DFT results

Compound  Space group  System  Functional  Calculated direct band gap [eV]
Na3 Nb1 Se4  I-43m  -  GW (G0W0 from PBEsol)  2.419
Ba2OBr2  Ibam  -  PBE0@PBE  5.319
ordered Cd0.5Zn0.5S  P-4m2  -  HSE  2.467
SnSi6C7  R3m  at 8 GPa  GFN1-xTB (tight binding)  2.540
Pd1 Pt1 Se4  P2_1/c  [001] axis strained uniaxially by -2%  HSEsol  1.406
In8 S3 Se3 Te2  P3m1  -  revPBE+D3(BJ)  0.202
Ga2 In1 O6 Y1  R3  cell parameters taken from ScInGa2O6  LDA  3.125
O6 Sr2 Ti1 Zr1  Pmm2  -  GGA-PBEsol  2.903